Cl<sub>2</sub>/Si(100)-(2×1)-F (one F bonded to each dimer atom), coverage 0.85 per nm², intact by r2SCAN+rVV10 (remark: at best metastable, as a reacted form is lower in r2SCAN+rVV10) → shortest nonbonded distance from adsorbate Cl to surface F 3.12 Å, largest change in Cl-Cl bond length on adsorption -0.001 Å
SiCl<sub>4</sub> adsorbed at the fluorinated (0001) face of α-Al<sub>2</sub>O<sub>3</sub>, 15.3 bridging F per square nanometre, coverage 0.73 per nm², intact by r2SCAN+rVV10 → shortest nonbonded distance from adsorbate Cl to surface F 3.26 Å, largest change in Si-Cl bond length on adsorption 0.001 Å